DFT results

LDA predicts that rhombohedral BaPd2Ge (R-3m, No. 166) has a formation enthalpy of -0.65 eV atom⁻¹.
GGA-PBEsol gives tetragonal ZnAlBTe4 (I-4, No. 82) a formation enthalpy of -0.12 eV atom⁻¹.
PET-MAD-S 1.6 (machine-learned potential) predicts that trigonal CaMg5Bi4 (P-3m1, No. 164) has a formation enthalpy of -0.51 eV atom⁻¹.
HSE predicts that tetragonal BSi2As (I-42d, No. 122) has a formation enthalpy of -0.09 eV atom⁻¹.